Formula  Case  Theory  Remark  Result
hydroxylated α-cristobalite SiO<sub>2</sub>(101) with 4.9 single silanols per nm²  reaction O-Co(C5H5)* + N2H4 → O-Co(NHNH2)* + CpH (co-reactant's ligand exchange; following O-H* + CoCp2 → O-Co(C5H5)* + CpH; the grafted Co is bonded to one O and one OH of the surface), 1.63 nm² cell  RPBE//r2SCAN+rVV10  r2SCAN+rVV10 missed its lab check on barriers; a lower path may exist; a spin crossing wasn't calculated; its electronic state is in doubt; the reference surface isn't in its lowest form  E<sub>TS</sub> relative to separated reactants 0.44 eV
hydrogenated amorphous silicon (a-Si:H) containing 10% hydrogen (H<sub>12</sub>Si<sub>108</sub> supercell)  reaction Si-Si + HCl → Si-Cl + H-Si of one molecule with one Si-Si bond, at one 2.41 Å bond picked as typical, with the attacked Si bonded to 4 Si, and the leaving Si to 4 Si at angles of 90°, 107° and 118° to the bond  r2SCAN on r2SCAN+rVV10 geometries  barely checked against measurements; a learned potential made the glass; other bonds change too; some cells of the glass have a lower form; probably about 0.2 eV too low, to judge by coupled cluster on molecules; the highest of 2 saddles  barrier height ΔE‡ relative to the infinitely separated molecule and glass 0.84 eV
hydrogenated amorphous silicon carbide (SiC:H) with 42% H (modelled as Si40C44H60)  reaction Si-C + HBr → Si-Br + H-C of one molecule with one Si-C bond, at one 1.88 Å bond picked as typical, with the attacked Si bonded to 3 C and 1 Si, and the leaving C to 2 H and 2 Si at angles of 101°, 113° and 116° to the bond  rev-vdW-DF2 on r2SCAN+rVV10 geometries  barely checked against measurements; the glass is a bond-switching model; other bonds change too; probably about 0.2 eV too low, to judge by coupled cluster on molecules; a higher saddle may lie on the way  barrier height ΔE‡ relative to the infinitely separated molecule and glass 2.05 eV; activation energy relative to the molecule's lowest-energy state next to the bond 0.41 eV
GeSe<sub>2</sub> in the amorphous state  reaction Ge-Se + H2O → Ge-OH + H-Se of one molecule with one Ge-Se bond, at one 2.36 Å bond picked as typical, with the attacked Ge bonded to 4 Se, and the leaving Se to 2 Ge at an angle of 95° to the bond  r2SCAN on r2SCAN+rVV10 geometries  barely checked against measurements; a learned potential made the glass; probably about 0.2 eV too low, to judge by coupled cluster on molecules; a higher saddle may lie on the way  barrier height ΔE‡ relative to the infinitely separated molecule and glass 0.96 eV; activation energy relative to the molecule's lowest-energy state next to the bond 1.24 eV
amorphous Si<sub>2</sub>N<sub>2</sub>O with 1.7 × 10¹⁴ NH<sub>2</sub>/cm², 3.4 × 10¹⁴ OH/cm² and 3.4 × 10¹⁴ NH/cm²  etch step (*NH)2(*O)SiF + HF(g) + NH3(g) → (*NH)2SiF2 + *OH + NH3(g) (HF breaking the Si-O back bond, with NH3 as the proton's relay), at the Si that starts bonded to F at 1.59, O at 1.64, N at 1.69 and N at 1.71 Å, whose 1.64 Å bond breaks, 1.18 nm² cell  rev-vdW-DF2//r2SCAN+rVV10  r2SCAN+rVV10 missed its lab check on barriers; its edge-sharing tetrahedra may be unusually reactive; one patch of a glass that a learned potential made; one site of one small amorphous model; the surface is metastable, as it has a lower form  TS energy relative to isolated reactants -0.43 eV; backward activation energy E<sub>a</sub>,b (adsorbed products as reference) 0.59 eV
amorphous Si4O5N2  reaction Si-O + HBr → Si-Br + H-O of one molecule with one Si-O bond, at one 1.66 Å bond picked as typical, with the attacked Si bonded to 3 O and 1 N, and the leaving O to 2 Si at an angle of 93° to the bond  rev-vdW-DF2 on r2SCAN+rVV10 geometries  barely checked against measurements; a learned potential made the glass; probably about 0.2 eV too low, to judge by coupled cluster on molecules; the attacked bond doesn't fully break  barrier height ΔE‡ relative to the infinitely separated molecule and glass 2.06 eV; activation energy relative to the molecule's lowest-energy state next to the bond 0.68 eV
GeSe in the amorphous state  reaction Ge-Se + NH3 → Ge-NH2 + H-Se of one molecule with one Ge-Se bond, at one 2.4 Å bond picked as typical, with the attacked Ge bonded to 2 Se and 2 Ge, and the leaving Se to 2 Ge at an angle of 94° to the bond  PBE0-D3(BJ) on r2SCAN+rVV10 geometries  barely checked against measurements; a learned potential made the glass; other bonds change too; probably about 0.2 eV too low, to judge by coupled cluster on molecules; a higher saddle may lie on the way  barrier height ΔE‡ relative to the infinitely separated molecule and glass 1.72 eV; activation energy relative to the molecule's lowest-energy state next to the bond 1.63 eV